At the r2SCAN meta-GGA level, CaPd4In (F-43m) shows a permittivity at 633 nm (ε1) of -8.2 and a permittivity at 633 nm (ε2) of 19.
According to r2SCAN+rVV10, Ta2CSb2 (R-3m) has a states at the Fermi level per eV per atom of its element (Ta 5d) of 0.63, a states at the Fermi level per eV per atom of its element (C 2p) of 0.070, a states at the Fermi level per eV per atom of its element (Sb 5s) of 0.018 and a states at the Fermi level per eV per atom of its element (Sb 5p) of 0.34.
According to r2SCAN meta-GGA, La2Ir3AuGa4 (P-4m2) has a mean Bader charge (La) of 1.64 e, a mean Bader charge (Ir) of -1.35 e, a mean Bader charge (Au) of -0.80 e and a mean Bader charge (Ga) of 0.39 e.
According to r2SCAN+U, MnPtSnO6 (P42nm) has a volume of 10.8 Å³/atom.